Simulation summary

At the HSE level, AsCaN (space group P21/m, #11) shows a formation energy of -0.65 eV atom⁻¹.
According to RPA@r2SCAN, HfO2 (space group Pmn21, #31) (remark: doubtful: it includes the strain energy of another functional's geometry) has a formation energy of -3.74 eV atom⁻¹. Experiment gives HfO2 (monoclinic, P21/c) a formation enthalpy of -1144.7 kJ/mol (298 K).